Computed values

## tetragonal Er2ScInO (space group P4/mmm, #123)
SevenNet-l3i5 (machine-learned potential) results
G_H: 38.34 GPa
Young's modulus (Voigt–Reuss–Hill average): 102.7 GPa
C11: 146.6 GPa
C12: 73.43 GPa
C13: 91.51 GPa
C33: 161.2 GPa

## zinc-blende manganese(II) oxide
MS1 results
magnetic moment per atom: 2.50 μ_B/atom